{"compound": "ScZrP2", "space_group": "I41/amd", "method": "r²SCAN", "G [GPa]": 80, "elastic modulus (E) [GPa]": 198}
{"compound": "LiW3O9F", "space_group": "Cc", "method": "r²SCAN", "G [GPa]": 41, "elastic modulus (E) [GPa]": 110}